Computed values

TiNiSi-type YPdAl, neutral N in an interstitial position (N$_{i}$), calculated in a cell of 24 atoms; PBEsol; DOS within ~0.4 eV of E$_F$: 0.491 states/eV per atom
Pd3B (P6322); HSE06; DOS within ~0.4 eV of E$_F$: 0.255 states/eV per atom
W3Mo4 (I4/mmm), neutral W vacancy (next to 8 Mo), 35-atom cell; r2SCAN+SOC; DOS within ~0.4 eV of E$_F$: 0.527 states/eV per atom
Mn6Co5Ge (Cmmm); PBEsol; DOS within ~0.4 eV of E$_F$: 0.725 states/eV per atom; spin polarisation of the electronic states near the Fermi level: 54.49 %; largest single-site spin moment (m$_{max}$): 2.873 Bohr magnetons
In4SSe2Te3 (Cm), Ge substituting for In (next to 5 Te), 1 in 12; rMS-RPBEl (remark: doubtful: the cells may differ in a second way, such as a distortion that only some of them made, so their differences needn't come from the stated change); DOS within ~0.4 eV of E$_F$: 0.276 states/eV per atom
Sc$_8$C$_3$NS$_3$ (R$\bar{3}$m, no. 166); HSE06 (remark: doubtful: the average over energy may be far from the value at the Fermi level itself, and can even change the other way); DOS within ~0.4 eV of E$_F$: 0.207 states/eV per atom
Ta8Cr (I4/mmm), neutral Ta vacancy (14-fold site), 27-atom cell; r2SCAN; DOS within ~0.4 eV of E$_F$: 1.208 states/eV per atom
Ti$_2$PdIn (P4/mmm, no. 123), neutral C in an interstitial position (C$_{i}$), calculated in a cell of 32 atoms; r2SCAN (remark: doubtful: the average over energy may be far from the value at the Fermi level itself, and can even change the other way); DOS within ~0.4 eV of E$_F$: 1.030 states/eV per atom
Sc2AsSb (P63/mmc), Sn substituting for Sb, 1 in 8; HSE06; DOS within ~0.4 eV of E$_F$: 0.187 states/eV per atom
In$_2$Ga$_2$STe$_3$ (R3m, no. 160); r2SCAN; DOS within ~0.4 eV of E$_F$: 0.354 states/eV per atom
NbIr3 (Pm-3m), Hf substituting for Ir, 1 in 24; PBEsol; DOS within ~0.4 eV of E$_F$: 0.469 states/eV per atom
C15 TiCr$_2$; AM05; DOS within ~0.4 eV of E$_F$: 0.664 states/eV per atom
Nb6FeSn (Pm-3), Ti substituting for Nb, 1 in 24; r2SCAN; DOS within ~0.4 eV of E$_F$: 0.924 states/eV per atom; spin polarisation of the electronic states near the Fermi level: 17.39 %; total spin moment m$_s$ of the cell: 4.716 Bohr magnetons; largest single-site spin moment (m$_{max}$): 2.666 Bohr magnetons
Ta$_6$MoC$_7$ (C2/m, no. 12), neutral C monovacancy (V$_{C}$) (site 3 of 4), calculated in a cell of 42 atoms; HSE12+SOC; DOS within ~0.4 eV of E$_F$: 0.243 states/eV per atom
Rh$_3$Ga$_4$ (R$\bar{3}$m, no. 166), neutral Ga monovacancy (V$_{Ga}$) (11-fold site), calculated in a cell of 28 atoms; HISS; DOS within ~0.4 eV of E$_F$: 0.339 states/eV per atom
Mo$_3$VS$_4$Te$_4$ (Imm2, no. 44); LDA; DOS within ~0.4 eV of E$_F$: 0.436 states/eV per atom